Calculated properties

1. La<sub>4</sub>Pd<sub>3</sub>Rh (space group Cm): r2SCAN meta-GGA mean distance from Rh to its 9 nearest neighbours 3.080 Å, mean distance from Pd to its 9 nearest neighbours 3.087 Å